formula; symmetry; functional; mixing enthalpy with respect to Fd3̄m CdIn₂O₄ and Fd3̄m CdAl₂O₄ [meV atom⁻¹]
CdAlInO4; Imma; SCAN+rVV10; 33.81